1. wurtzite ZnO in P63mc, -2% uniaxial strain along [11-20]: DFT (PBE) mean lateral strain ε$_{lat}$ 0.695 %
2. stannite Cu$_{2}$ZnSnS$_{4}$, +0.8% strain applied along the [001] axis: r2SCAN meta-GGA mean lateral strain ε$_{lat}$ -0.306 %
3. PtCu4Al2 in R3m, +0.8% uniaxial strain along [0001]: DFT (PBEsol) mean lateral strain ε$_{lat}$ -0.218 %
4. TiNi4As2 in P42/mnm, +3% uniaxial strain along [110]: DFT (PBEsol) mean lateral strain ε$_{lat}$ -0.946 %
5. MgLa$_{2}$O$_{4}$ in I4/mmm, +1.6% strain applied along the [110] axis: DFT (PBE) mean lateral strain ε$_{lat}$ -0.388 %
6. LiMg$_{2}$ in P6$_{3}$/mmc, -2% strain applied along the [0001] axis: DFT (PBE) mean lateral strain ε$_{lat}$ 0.274 %
7. Zr2Rh2BiSb in R3m, +1% uniaxial strain along [0001]: DFT (PBE) mean lateral strain ε$_{lat}$ -0.301 %
8. ordered Hf$_{0.4}$Ti$_{0.6}$N in I4/mmm, +3.6% strain applied along the [001] axis: DFT (PBE) mean lateral strain ε$_{lat}$ -0.603 %
9. Y$_{2}$CoGa$_{8}$ in P4/mmm, -2% strain applied along the [001] axis: DFT (PBE) mean lateral strain ε$_{lat}$ 0.540 %
10. LuBa2Cu3O6 in P4/mmm, +0.8% uniaxial strain along [001]: r2SCAN meta-GGA mean lateral strain ε$_{lat}$ -0.104 %
11. 21R-SiC in R3m, -3% uniaxial strain along [1-100]: DFT (PBEsol) mean lateral strain ε$_{lat}$ 0.494 %
12. MgSnSeTe in P4/mmm, -1.5% strain applied along the [110] axis: DFT (PBE) mean lateral strain ε$_{lat}$ 0.242 %